Computed values

Q: What does HSE06 ΔSCF on r2SCAN geometries give for C on As's site next to interstitial H in zinc-blende AlAs (F-43m) (charge 0, atom: As with 4 Al at 2.40 to 2.48 Å, 3.5 Å from the defect) (remark: such values missed their lab check; one k-point can split like atoms by about 0.3 eV)?
A: The ΔEB(As 3d) relative to the perfect crystal is 0.25 eV.

Task: estimate the PBEsol ΔSCF on r2SCAN geometries result for the (Zn_{Ga}–O_{As}) defect complex in zinc-blende gallium arsenide (charge 0, atom: As with 1 Zn at 2.38 Å and 3 Ga at 2.43 to 2.45 Å, 2.4 Å from the defect) (remark: such values missed their lab check; one k-point can split like atoms by about 0.3 eV).
Answer: ΔEB(As 3d) relative to the perfect crystal -0.20 eV

Q: What does PBEsol ΔSCF on r2SCAN geometries give for the (As_{B}–As_{B}) defect complex in zinc-blende boron arsenide (charge 0, atom: As with 5 As at 2.36 to 2.64 Å, part of the defect) (remark: such values missed their lab check; one k-point can split like atoms by about 0.3 eV)?
A: The ΔEB(As 3d) relative to the perfect crystal is -0.41 eV.

Task: estimate the r2SCAN ΔSCF on HSE06 geometries result for an As atom (bonded to 1 Al at 2.38 Å, 1 As at 2.48 Å and 2 Ga at 2.48 to 2.53 Å; 2.5 Å from the defect's centre; 1.4 Å into the GaAs from the interface) at an As dangling bond (backed by two Ga and one As) (charge -1; 1.2 Å into the GaAs from the interface) in a stack of Al₂O₃ film on the As-terminated GaAs(001) substrate (remark: atoms' shifts narrowly missed their lab check; one small model of the interface).
Answer: ΔBE (As 3d, same atom, with defect minus without) -0.55 eV